Simulation summary

Q: What does PBEsol give for a neutral Ti-on-Sr antisite in SrCuTiH6 (F-43m, #216) (simulation box of 36 atoms)?
A: The density of states within about 0.4 eV of the Fermi energy is 0.317 states/eV per atom, the spin polarisation near the Fermi level is 34.93 %, the total magnetic moment per cell is 6.019 Bohr magnetons and the maximum local spin moment is 1.854 Bohr magnetons.

Q: What does optB86b-vdW give for a neutral In vacancy defect (next to 2 In, 6 Ni and 1 Sn) in Ni2InSn (Pmm2, #25) (24-atom simulation cell, with respect to the elemental phases) (remark: doubtful: it includes the strain energy of another functional's geometry)?
A: The defect formation enthalpy ΔH_f is 1.65 eV.

Q: What does WC give for the RbK2I3(10-10) surface (P-3m1, #164) (13.1 Å thick film) (remark: doubtful: it includes the strain energy of another functional's geometry)?
A: The surface energy per unit area is 0.28 J/m².

Task: estimate the PBEsol+DMFT result for Mn2IrRh2PtAlGa (I2_12_12_1, #24).
Answer: largest local d moment surviving at long times in the paramagnet 3.876 Bohr magnetons and instantaneous d-shell moment (maximum over sites) 3.992 Bohr magnetons

Task: estimate the PBEsol+SOC result for Fe3Pt2Pd (P2/m, #10).
Answer: magnetic moment 1.60 Bohr magnetons per atom

Q: What does PBEsol give for Zn substituting for Ni in Y2NiGe3 (P6/mmm) (1 in 4)?
A: The density of states within about 0.4 eV of the Fermi energy is 0.378 states/eV per atom.

Q: What does BEEF-vdW give for the (10-10) surface of La3Sb2S (P-3m1) (15.3 Å film)?
A: The calculated E_g is 0.00 eV.

Task: estimate the r2SCAN result for an Ag dopant on an Au site in Be12Au (I4/mmm, #139) (sublattice concentration 1/4).
Answer: unit cell dimension a 7.326 angstrom, lattice parameter c 4.264 angstrom, mean distance between the dopant and its 20 nearest neighbours 2.727 angstrom and change in average atomic volume 0.172 %

Task: estimate the LDA result for Ga2Te5 (I4/m).
Answer: formation energy from the elements -0.22 eV per atom

Q: What does PBEsol give for ZrGeO4 (I41/amd)?
A: The directionally averaged hole effective mass (harmonic mean) is 2.344 m_e, the G_VRH is 84.41 GPa, the Young's modulus E in the Hill approximation is 222.7 GPa, the elastic stiffness c11 is 354.7 GPa and the elastic stiffness c12 is 79.62 GPa.

Q: What does LDA give for a (110) film of SrSiAs2 (~10 Å thick, indexed on the ordered crystal's axes)?
A: The calculated minimum direct band gap is 1.284 eV.

Q: What does PBEsol give for the (11-20) surface of In3Al2PSb4 (R3m) (8.8 Å film)?
A: The ionization potential is 4.86 eV.

Task: estimate the PBEsol result for the CaIrPtSi2(100) surface (P4/nmm, #129) (8.2 Å thick film).
Answer: surface energy per unit area 1.64 J/m²

Q: What does PBEsol give for Y3Si (Pnma)?
A: The atomic volume is 26.7 Å3/atom.

Q: What does optB88-vdW give for a Fe dopant on a Cu site in L12 AuCu3 (sublattice concentration 1/24) (remark: doubtful: it includes the strain energy of another functional's geometry)?
A: The substitution energy is 0.76 eV.

Q: What does r2SCAN+D3(BJ) give for Bi substituting for Pt in Sr2TiPtO6 (I4/m) (1 in 4)?
A: The substitution energy is 0.05 eV.